| Crystal | Symmetry | System | Method | Remark | Result |
|---|---|---|---|---|---|
| NbB$_{2}$ | #191 | interstitial silver ($\mathrm{Ag_{i}}$) diffusion | RPBE on r2SCAN geometries | not checked against measurements | migration energy in the (001) plane 3.82 eV; upper bound on the 3D migration barrier 3.85 eV; highest saddle-point energy along the Ag diffusion path relative to bulk Ag 13.11 eV; ΔE (true interstitial − most stable form, on a host atom's site) 3.71 eV; migration barrier for purely interstitial diffusion, without occupying a host lattice site 0.10 eV |
| GaN | #186 | gallium recoil atom, wurtzite phase, primary knock-on atom with 4 N nearest neighbors, 192-atom simulation cell, T = 0 K, initial velocity along [-0.73 1 -0.27 -0.28], 43° from the vector to a nearest neighbor, aimed 1.0 Å wide of the N atom 3.6 Å ahead, one 61.6 eV recoil event | RPBE on r2SCAN geometries | not checked against measurements | trajectory maximum of E$_{pot}$ − E$_{pot}$(perfect crystal) 44.99 eV |